[rev-vdW-DF2] HfSn₃S₆Se₂, 2D form (remark: doubtful: it includes the strain energy of another functional's geometry): mixing energy relative to isostructural Sn₂S₃Se and Hf₂S₃Se sheets = 46.02 meV atom⁻¹